First-principles data

| crystal | symmetry | theory | result |
|---|---|---|---|
| Fe₆AlSn | P4/mmm, #123 | r2SCAN meta-GGA | ρ × λ (worst axis) 13.8 ×10⁻¹⁶ Ω m²; transport spin polarization P_t 78 % |
| PtCuSi | Pnma | r2SCAN meta-GGA | ρ × λ (worst axis) 21.1 ×10⁻¹⁶ Ω m² |
| Ba₃Pt₈Sn | R3m, #160 | r2SCAN meta-GGA | ρ × λ (worst axis) 29.9 ×10⁻¹⁶ Ω m² |
| CaRu₂GeSi | I4mm, #107 | r2SCAN meta-GGA | ρ × λ (worst axis) 47.0 ×10⁻¹⁶ Ω m² |
| LaHfB₄ | P6/mmm, #191 | r2SCAN meta-GGA | ρ × λ (worst axis) 24.0 ×10⁻¹⁶ Ω m² |
| LaAgInGa₂ | I4̄m2, #119 | r2SCAN meta-GGA | ρ × λ (worst axis) 28.5 ×10⁻¹⁶ Ω m² |
| CoNi₂Pd | R3m, #160 | r2SCAN meta-GGA | ρ × λ (worst axis) 12.7 ×10⁻¹⁶ Ω m²; transport spin polarization P_t 34 % |
| LaYPd₂ | Amm2, #38 | r2SCAN meta-GGA | ρ × λ (worst axis) 21.1 ×10⁻¹⁶ Ω m² |